We ran time-dependent r²SCAN on Ag₂F₆Ru in C2/m, monoclinic and found that its position of the main maximum of −Im(1/ε) in TD-DFT is 29.7 eV.

We ran r2SCAN on In10SnS14 in Pm and found that its E_form is -0.71 eV/atom.

We ran r²SCAN+D4 on CdI2-type HfTe₂ and found that its E_form is -0.99 eV/atom.

We ran r²SCAN+rVV10 on In₃Se in R-3m, rhombohedral and found that its avg. imaginary dielectric constant from band-to-band transitions (800–2500 nm) is 32.1, its ⟨σ_abs⟩/V over the 700–1350 nm band for a small sphere in H₂O is 4.2 μm² per μm³ and its ⟨σ_abs⟩/V over the 400–700 nm band for a small sphere in H₂O is 12.2 μm² per μm³.

When GdRhTe (110) in F-43m, cubic is calculated with r2SCAN, the surface formation energy is 0.94 J/m^2.

When Na5Sn2 in R-3m is calculated with r2SCAN, the magnetic moment is 0.00 μB per atom.

When AgCuGeTe₄Zn in I-4, tetragonal is calculated with r²SCAN+rVV10, the cutoff MFP giving half of the total lattice thermal conductivity at 300 K by the BTE with the r2SCAN meta-GGA is 78.3 nm and the four-phonon scattering fraction for heat-carrying modes at 300 K from the Boltzmann transport equation with r2SCAN is 19.1 %.

We ran r2SCAN on CdMg₃S₄ in Pmn2₁, orthorhombic (temperature: 300, grain: 20) and found that its c-axis κ_lat at 300 K from first-principles Boltzmann transport (r²SCAN) is 9.44 W m-1 K-1.